Relaxed structures from a DFT study of interstitial H near the interface of SiO2 on GaN(1-100)

They can include metastable forms and reference structures, such as a clean host or a free molecule. Learned potentials proposed many of the starting structures, and made any amorphous part.

A periodic cell (Ga160H9N160O140Si70, net moment 1 μB), relaxed in HSE06:
539
Lattice="12.7344 10.3688 0 -12.7344 10.3688 0 -0.7418 0.9081 25.2844" pbc="T T T"
N -1.839 15.07 0.433
N -1.843 4.696 0.515
Ga -1.829 2.718 0.624
N 4.576 4.829 0.63
Ga 1.394 8.047 0.613
N -11.275 10.037 0.603
N 1.459 10.038 0.61
Ga -1.83 13.099 0.612
N 4.582 15.184 0.637
Ga 1.391 18.415 0.601
Ga 1.403 2.795 0.697
N -5.011 4.604 0.719
N 1.392 4.748 0.685
Ga -1.796 7.937 0.678
Ga -4.997 8.011 0.701
Ga 7.739 8.009 0.705
N -1.886 9.89 0.675
N 10.848 9.89 0.669
Ga 1.403 13.163 0.696
N -5.019 14.976 0.707
N 1.394 15.114 0.672
Ga -1.802 18.305 0.666
Ga -8.185 8.032 0.773
Ga 4.552 8.046 0.801
N -8.115 9.995 0.82
N 4.621 10.002 0.836
Ga -8.141 13.242 0.806
Ga 4.595 13.233 0.813
N -5.038 9.98 0.911
N 7.696 9.975 0.916
Ga -5.005 13.061 0.946
Ga 7.73 13.058 0.954
Ga -0.213 0.236 1.508
Ga -0.242 5.428 1.51
Ga -0.214 10.61 1.511
Ga -0.25 15.794 1.479
N -0.219 2.184 1.587
Ga -3.404 5.364 1.588
Ga 2.971 5.478 1.595
N -3.394 7.313 1.636
N -0.176 7.381 1.607
N -0.223 12.559 1.585
Ga -3.396 15.73 1.554
Ga 2.971 15.844 1.586
N -3.391 17.677 1.635
N -0.181 17.747 1.592
Ga -6.564 5.417 1.655
Ga 6.169 5.42 1.655
N -6.581 7.36 1.679
N 2.923 7.419 1.673
N 6.158 7.362 1.688
Ga -9.747 10.644 1.687
Ga -3.394 10.582 1.735
Ga 2.986 10.646 1.696
Ga 9.342 10.575 1.736
N -3.334 12.525 1.734
N 9.399 12.517 1.738
N -9.751 12.596 1.685
N 2.98 12.596 1.689
N 2.921 17.786 1.658
Ga -6.593 10.628 1.833
Ga 6.146 10.628 1.843
N -6.624 12.568 1.835
N 6.112 12.565 1.843
Ga -0.221 2.823 3.425
N -3.391 4.773 3.443
N -0.223 4.786 3.372
N 2.975 4.809 3.433
Ga -0.198 8.014 3.436
N -0.207 9.977 3.386
Ga -0.225 13.196 3.423
N -3.386 15.144 3.425
N -0.231 15.158 3.354
N 2.966 15.179 3.427
Ga -0.202 18.376 3.428
N -0.207 20.34 3.381
Ga -3.366 2.82 3.531
Ga 2.968 2.853 3.503
Ga -9.794 8.023 3.489
Ga -6.583 7.998 3.515
Ga -3.387 7.976 3.472
Ga 2.944 8.024 3.502
Ga 6.158 7.996 3.525
Ga 9.35 7.969 3.473
N -3.386 9.933 3.535
N 9.349 9.926 3.535
N -9.77 9.981 3.494
N 2.964 9.981 3.502
Ga -3.366 13.193 3.528
Ga 2.965 13.224 3.504
N -6.58 15.168 3.495
N 6.149 15.168 3.494
N -6.59 9.948 3.608
N 6.147 9.944 3.615
Ga -6.587 13.219 3.608
Ga 6.146 13.219 3.612
Ga 1.361 5.431 4.344
Ga 1.352 15.8 4.339
N -1.772 2.18 4.411
N 1.361 2.205 4.38
Ga -4.974 5.424 4.393
Ga -1.787 5.423 4.352
Ga 4.549 5.442 4.4
N -8.2 7.389 4.415
N -4.978 7.369 4.414
N -1.778 7.374 4.387
N 1.361 7.383 4.415
N 4.54 7.386 4.424
N 7.762 7.365 4.423
Ga -11.38 10.618 4.371
Ga -1.773 10.598 4.385
Ga 1.354 10.623 4.375
Ga 10.962 10.591 4.384
N -1.774 12.555 4.415
N 1.356 12.579 4.383
N 7.771 12.553 4.448
Ga -4.967 15.79 4.393
Ga -1.789 15.79 4.351
Ga 4.539 15.812 4.392
N -1.776 17.739 4.391
N 1.358 17.751 4.409
Ga -8.199 10.617 4.454
Ga -4.971 10.599 4.454
Ga 4.538 10.616 4.458
Ga 7.767 10.595 4.457
N -8.198 12.571 4.458
N -4.962 12.558 4.45
N 4.532 12.57 4.457
Ga -1.793 2.833 6.234
Ga 1.365 2.839 6.217
N -4.981 4.788 6.226
N -1.795 4.789 6.195
N 1.372 4.794 6.188
N 4.561 4.798 6.237
Ga -4.982 8.016 6.249
Ga -1.78 8.017 6.228
Ga 1.374 8.025 6.247
N -11.368 9.977 6.211
N -1.785 9.971 6.224
N 1.368 9.981 6.213
N 10.95 9.964 6.223
Ga -1.794 13.205 6.24
Ga 1.361 13.211 6.22
N -4.972 15.157 6.234
N -1.798 15.16 6.203
N 1.36 15.166 6.191
N 4.545 15.168 6.225
Ga -1.78 18.38 6.234
Ga 1.368 18.39 6.246
Ga -8.196 8.022 6.256
Ga 4.546 8.02 6.264
Ga 7.758 8.01 6.259
N -8.195 9.973 6.269
N -4.98 9.968 6.275
N 4.542 9.97 6.272
N 7.756 9.961 6.277
Ga -8.184 13.214 6.273
Ga -4.97 13.204 6.273
Ga 4.547 13.214 6.27
Ga 7.762 13.202 6.268
N -0.214 2.195 7.149
Ga -3.381 5.428 7.132
Ga -0.211 5.434 7.13
Ga 2.955 5.437 7.134
N -6.594 7.385 7.15
N -3.373 7.381 7.14
N -9.785 12.569 7.148
N 2.947 12.572 7.149
Ga -6.569 15.799 7.15
Ga -0.218 15.802 7.147
Ga 2.946 15.807 7.136
Ga 6.15 15.803 7.128
N -0.198 7.387 7.191
N 2.953 7.39 7.197
N 6.147 7.38 7.164
Ga -9.791 10.614 7.16
Ga -6.59 10.613 7.155
Ga -3.374 10.614 7.152
Ga -0.206 10.615 7.154
Ga 2.947 10.616 7.16
Ga 6.147 10.609 7.157
Ga 9.361 10.607 7.153
N -6.575 12.571 7.163
N -3.379 12.57 7.184
N -0.215 12.57 7.158
N 6.156 12.565 7.153
N 9.355 12.563 7.17
Ga -3.378 15.793 7.156
N -3.369 17.744 7.156
N -0.2 17.753 7.202
N 2.948 17.759 7.197
Ga -0.208 20.978 7.154
Ga -0.226 2.845 8.971
N -3.385 4.791 8.963
N -0.211 4.801 8.961
N 2.958 4.801 8.965
Ga -6.601 8.025 8.986
Ga -3.369 8.029 8.968
Ga -0.18 8.03 9.04
Ga 2.956 8.033 9.05
Ga 6.141 8.018 9.001
N -9.786 9.978 8.988
N -6.598 9.975 8.975
N -3.383 9.986 8.983
N -0.204 9.979 8.984
N 2.954 9.978 8.987
N 6.139 9.967 8.977
N 9.351 9.972 8.982
Ga -9.778 13.212 8.969
Ga -6.572 13.216 8.991
Ga -3.391 13.212 9.023
Ga -0.222 13.216 8.983
Ga 2.959 13.215 8.97
Ga 6.16 13.215 8.978
Ga 9.34 13.209 9.005
N -6.562 15.168 8.99
N -3.379 15.162 9
N -0.222 15.173 8.992
N 2.948 15.173 8.97
N 6.146 15.166 8.952
Ga -3.365 18.387 8.987
N -0.208 20.34 8.986
Ga -0.184 18.393 9.055
Ga 2.949 18.401 9.052
N -4.978 7.372 9.828
N -1.803 2.205 9.922
N 1.362 2.188 9.861
Ga -4.986 5.417 9.873
Ga -1.804 5.427 9.902
Ga 4.56 5.444 9.87
Ga 1.37 5.463 9.888
N -1.784 7.384 9.922
N 7.762 7.363 9.856
Ga -11.363 10.592 9.932
Ga -8.19 10.602 9.901
Ga -5.004 10.634 9.86
Ga -1.788 10.625 9.898
Ga 1.379 10.595 9.93
Ga 4.549 10.601 9.901
Ga 7.734 10.624 9.86
Ga 10.941 10.616 9.898
N -8.172 12.562 9.866
N -4.996 12.591 9.949
N -1.798 12.585 9.943
N 1.369 12.561 9.867
N 4.566 12.562 9.864
N 7.737 12.575 9.921
Ga -4.966 15.78 9.937
Ga 1.367 15.835 9.909
Ga 4.558 15.814 9.868
N -8.188 7.397 9.965
N 4.547 7.395 9.972
Ga -1.804 15.792 9.954
N -1.782 17.745 9.955
N 1.397 7.41 10.064
N 1.395 17.781 10.079
Ga 1.364 2.884 11.637
Ga -4.972 8.04 11.614
Ga 7.766 8.039 11.64
Ga 1.382 13.257 11.644
N -5.002 4.77 11.687
N -1.807 4.81 11.728
N 1.364 4.847 11.696
N 4.566 4.806 11.671
Ga -1.786 8.025 11.74
N -8.212 9.969 11.719
N -5.024 9.99 11.655
N -1.781 9.976 11.712
N 4.528 9.965 11.718
N 7.714 9.982 11.659
N 10.942 9.968 11.715
Ga -8.185 13.219 11.667
Ga 4.561 13.223 11.664
N 1.357 15.221 11.721
N 4.559 15.18 11.675
Ga -1.802 2.871 11.752
Ga -8.162 8.033 11.825
Ga 4.573 8.031 11.834
N 1.387 9.95 11.752
N -11.364 9.953 11.759
Ga -5.024 13.21 11.813
Ga -1.787 13.234 11.782
Ga 7.707 13.211 11.775
N -4.945 15.153 11.801
N -1.822 15.182 11.809
Ga -1.78 18.39 11.777
Ga 1.411 8.03 11.99
Ga 1.403 18.402 12.013
N -9.795 12.606 12.516
N 2.959 12.61 12.519
N -0.185 2.178 12.625
Ga 2.981 5.419 12.629
N -6.489 7.333 12.586
N 6.243 7.335 12.602
N -3.418 7.458 12.606
Ga -3.415 10.596 12.56
Ga 9.315 10.595 12.574
N -3.395 12.528 12.632
N -0.157 12.538 12.628
N 9.33 12.526 12.609
Ga 6.16 15.739 12.633
Ga 2.985 15.798 12.642
N -3.421 17.802 12.645
Ga -0.226 5.4 12.692
Ga -6.606 10.549 12.654
Ga 6.132 10.548 12.655
Ga -9.782 10.626 12.712
Ga -0.199 10.571 12.678
Ga 2.964 10.629 12.711
N -6.645 12.511 12.727
N 6.101 12.51 12.717
Ga -6.59 15.745 12.653
Ga -0.217 20.948 12.683
Ga -3.429 5.397 12.767
Ga -3.389 15.822 12.814
Ga -0.213 15.766 12.761
N -0.249 7.355 12.879
N -0.246 17.725 12.931
N 3.091 7.374 13.08
N 3.096 17.762 13.075
H -3.372 12.784 13.618
H 9.344 12.811 13.589
O 2.912 4.463 14.133
O 2.934 14.835 14.143
Si 0.023 2.832 14.241
O -0.177 4.411 14.213
Si -6.373 7.96 14.228
Si 6.354 7.968 14.245
Si -3.542 8.214 14.196
O -6.653 9.529 14.168
O 6.072 9.535 14.175
O -3.588 9.806 14.165
O 9.131 9.788 14.17
H -9.862 10.289 14.195
H 2.889 10.298 14.194
Si -9.844 13.249 14.153
Si 2.927 13.252 14.158
O -6.736 14.769 14.181
O 6.087 14.764 14.181
Si -3.538 18.566 14.246
O -0.217 9.645 14.259
Si -6.982 13.202 14.336
Si 0.068 13.158 14.256
Si 5.799 13.202 14.331
O -0.156 14.737 14.259
O -0.279 20.044 14.268
Si -0.578 8.111 14.475
Si -0.613 18.504 14.528
O -3.223 15.433 14.593
O 1.49 2.363 14.778
O -8.473 12.726 14.813
O 1.541 12.704 14.788
O 4.305 12.747 14.815
Si 3.619 17.874 14.848
O -7.544 7.072 14.912
O 5.19 7.075 14.927
Si 3.612 7.47 14.856
O -4.907 7.613 14.855
O 7.812 7.61 14.88
O -2.14 7.81 14.902
O -2.153 18.153 14.937
O -1.095 2.069 15.114
O -1.027 12.332 15.1
O 6.68 12.472 15.443
O -2.795 5.386 15.502
O -6.088 12.517 15.463
H -2.341 6.236 15.559
O 0.128 7.395 15.731
O -9.035 8.918 15.683
O 3.648 8.894 15.663
O 2.809 6.435 15.798
O 2.764 16.856 15.757
O 0.126 17.891 15.814
Si -3.344 15.099 16.159
O 8.521 13.869 16.414
O -4.8 14.495 16.454
Si -1.322 12.705 16.638
O -2.29 13.965 16.622
Si -1.183 2.135 16.72
Si -3.022 4.483 16.807
Si 7.381 12.831 16.833
Si -5.468 13.101 16.83
O -1.721 3.593 17.136
O 10.609 11.304 17.213
O -4.504 11.89 17.216
Si -8.822 9.087 17.298
Si 3.808 9.12 17.274
O 7.986 11.434 17.334
O -3.16 16.253 17.272
O 0.271 2.005 17.384
Si 2.737 6.363 17.424
Si 0.008 7.465 17.357
O -1.96 11.435 17.399
O 0.067 13.097 17.354
Si 2.726 16.753 17.383
Si 0.049 17.994 17.437
O 2.634 10.187 17.608
O 0.223 9.016 17.737
O -9.94 10.176 17.726
O 0.353 19.542 17.797
O 1.188 6.494 17.882
O -9.06 7.592 17.898
O 3.571 7.653 17.937
O 1.209 16.96 17.9
O -1.397 6.989 17.987
O -7.438 9.557 18.017
O 5.181 9.627 17.987
O 6.504 13.45 18.035
O 3.292 15.368 17.974
O 3.365 5.036 18.086
O -3.389 5.327 18.12
O -6.437 13.435 18.065
Si 9.328 11.271 18.185
Si -3.348 11.495 18.227
O -1.303 17.655 18.224
Si 1.336 9.871 18.526
Si -11.211 9.841 18.669
Si -2.652 16.884 18.662
Si -2.607 6.471 18.937
O 9.258 9.872 18.908
O -3.674 10.081 18.862
Si 0.488 12.801 18.885
Si 0.578 2.222 18.957
O 1.667 3.356 19.116
O 0.71 11.222 19.095
O 9.45 12.508 19.237
O 1.82 13.583 19.216
O -3.864 17.79 19.23
Si 3.087 4.027 19.33
O -3.716 7.579 19.254
O -3.225 12.661 19.342
Si 3.145 14.446 19.299
O 4.376 13.439 19.449
O -11.661 11.151 19.49
Si -6.957 12.975 19.514
Si 5.919 13.024 19.487
O -8.54 13.244 19.459
Si -7.085 9.887 19.589
Si 5.611 9.907 19.55
O -0.727 2.725 19.738
O 1.856 8.925 19.7
O -6.633 11.424 19.729
O 6.053 11.445 19.711
O 2 19.086 19.706
Si 8.551 8.84 19.907
Si -4.162 8.972 19.909
O -0.679 13.31 19.861
O 6.935 9.052 19.992
O -2.286 15.942 19.952
O -5.781 9.028 20.074
O -2.045 5.86 20.331
Si -2.138 2.307 20.378
O -8.413 9.722 20.524
O 4.306 9.672 20.507
Si -2.07 12.786 20.472
O 3.054 15.323 20.645
O 3.047 4.794 20.742
O 6.677 13.725 20.743
O -6.266 13.75 20.762
Si -9.703 8.806 20.933
Si 2.956 8.821 20.86
O 3.463 7.322 20.998
O 10.787 11.217 20.996
O -1.818 11.302 21.012
O -4.431 5.352 21.237
O 5.484 5.742 21.213
O -4.545 15.685 21.198
O 5.553 16.01 21.206
O 3.698 17.77 21.235
O 9.366 9.013 21.319
O -3.325 9.169 21.291
O -2.581 3.469 21.399
Si -2.945 15.445 21.355
Si -2.847 5.061 21.49
Si 3.897 5.896 21.527
O -2.598 13.873 21.531
Si -6.013 15.125 21.565
Si 6.843 15.102 21.57
Si 3.986 16.25 21.555
O -0.668 9.001 21.796
Si -2.003 9.938 21.844
O -0.692 19.352 21.796
Si -2.071 20.226 21.845
O -10.682 9.232 22.13
O 2.076 9.202 22.146
O -2.366 16.14 22.732
Si 0.598 9.311 22.799
Si 0.575 19.689 22.787
O -2.324 5.575 22.95
O 3.499 5.765 23.104
O -12.438 10.9 23.122
O 0.32 10.894 23.121
O 3.558 16.024 23.117
O -6.021 15.037 23.187
O 6.822 15.029 23.193
O -2.18 10.421 23.367
O 10.522 10.395 23.357
O -4.514 11.035 23.844
O 8.211 11.046 23.842
O -7.305 11.069 23.893
O 5.426 11.057 23.901
O -10.112 11.271 23.854
O 2.627 11.262 23.865
O -4.426 6.628 24.007
O -4.455 16.968 23.961
O -7.083 6.773 24.117
O 5.635 6.807 24.129
Si -2.851 16.831 24.123
O 0.569 18.821 24.144
Si -2.831 6.433 24.223
O 0.577 8.449 24.157
Si -5.79 5.847 24.274
Si -2.988 11.403 24.319
Si 9.742 11.399 24.311
Si -11.645 11.668 24.268
Si 1.096 11.666 24.275
Si -5.827 16.218 24.263
O -2.649 2.594 24.387
O 0.787 2.861 24.376
Si 4.044 6.604 24.364
O -2.245 7.891 24.423
O -2.648 12.965 24.39
O 0.789 13.226 24.378
Si 4.061 16.927 24.358
O -2.287 18.286 24.393
O -9.248 8.034 24.503
O 3.482 8.081 24.521
H -5.714 8.727 24.47
H 7.042 8.722 24.475
Si -8.704 11.668 24.504
Si 4.032 11.662 24.515
Si -5.871 11.529 24.553
Si 6.856 11.526 24.561
O -8.652 13.259 24.551
O 4.082 13.252 24.556
O -5.779 13.099 24.672
O 6.93 13.096 24.682
H 0.671 5.992 25.004
H 0.679 16.353 24.99
